Computed values

Calculations on Al<sub>2</sub>Ga<sub>2</sub>N<sub>3</sub>As (Pm) with OFR2 yield a volume per atom of 13.2 Å3/atom.